First-principles data

## cubic HoTm<sub>6</sub>S<sub>8</sub> (Fm-3m, #225)
r2SCAN results
fraction of the positive contribution to thermal expansion canceled by modes with negative Grüneisen parameters at 300 K (r2SCAN): 0.00 %
α<sub>V</sub>/3 at 300 K (r2SCAN, full QHA): 10.7 10⁻⁶/K
(∂P/∂T)_V (high-T limit, r2SCAN): 3.02 MPa/K

## KSrPb2Hf2TiTaS12 (Pm)
HSE06 results
computed minimum direct band gap: 1.18 eV

## (11-21) trigonal RbZn<sub>2</sub>Sb<sub>2</sub> surface (P-3m1, #164)
r2SCAN results
work function Φ: 3.15 eV

## monoclinic MgZnAl<sub>2</sub>Sb<sub>2</sub>Te<sub>2</sub> (P2<sub>1</sub>, #4)
G₀W₀@r2SCAN, before the exciton results
one-shot GW bandgap before subtracting the exciton binding energy: 2.58 eV

## tetragonal La<sub>2</sub>Lu<sub>6</sub>Ga (I4/mmm, #139)
r2SCAN results
density ρ: 8.82 g/cc
decomposition energy (negative if stable): 83 meV/atom
cohesive energy E<sub>c</sub>: 4.16 eV atom⁻¹
DOS(E<sub>F</sub>): 0.81 per eV per atom

## 2H-SiC, carriers: electrons
PBEsol, with HSE06's band energies results
acoustic-mode share of the resistance to electron transport, to the nearest 5 percent: 25 %
electron density-of-states effective mass (HSE06): 0.56 m_e

## triclinic OsMo<sub>2</sub>Te<sub>4</sub> (P-1, #2)
r2SCAN+rVV10 results
atomic volume: 25.4 Å3/atom

## cubic La<sub>8</sub>BiS<sub>7</sub> (Fm-3m, #225)
r2SCAN, with independent particles results
optical constant k of the film at 193 nm: 1.78
film refractive index at 193 nm: 2.06
thickness giving an optical density (OD) of 3 at a wavelength of 193 nm: 59 nm

## (210) cubic HfMo<sub>2</sub> surface (Fd-3m, #227)
r2SCAN results
E<sub>surf</sub>: 2.99 J/m²

## (110) orthorhombic NdCrBeB<sub>3</sub> surface (Cmmm, #65)
r2SCAN results
work function Φ: 3.88 eV

## orthorhombic RbKHfTaON<sub>3</sub> (Pbca, #61)
r2SCAN results
density ρ: 5.92 g/cc
decomposition energy (negative if stable): 63 meV/atom
cohesive energy E<sub>c</sub>: 5.72 eV atom⁻¹

## tetragonal Sc<sub>2</sub>IrO<sub>6</sub> (P4<sub>2</sub>/mnm, #136)
r2SCAN results
r2SCAN BTE mean free path Λ<sub>50</sub> at 50% thermal conductivity accumulation at 300 K: 65.3 nm
4-phonon to total scattering rate ratio for heat-carrying modes (phonon BTE, r2SCAN, 300 K): 4.3 %

## monoclinic Cu<sub>2</sub>MoO<sub>4</sub> (P2/c, #13), temperature: 900, bands: hse06, carriers: holes, doping: 19
perturbation theory (r2SCAN+U) results
electronic dielectric constant supplied to AMSET: 7.6

## orthorhombic GeTe (Cmc2<sub>1</sub>, #36)
HSE06 with spin-orbit coupling results
computed VBM–CBM gap: 0.82 eV
experiment: GeTe (amorphous): optical gap 0.7 eV (298 K, Tauc extrapolation, optical absorption)

## LiNbO3-type MgTiO3 (R3c)
r2SCAN+U results
net magnetic moment μ: 0.00 Bohr magnetons per atom

## trigonal Na<sub>2</sub>TlBi<sub>3</sub> (P-3m1, #164)
r2SCAN, intrinsic part, bands filled at 300 K results
r2SCAN SHC: 282 ħ/e S/cm
collinear spin Hall conductivity from r2SCAN with spins parallel to the spin current: 60 ħ/e S/cm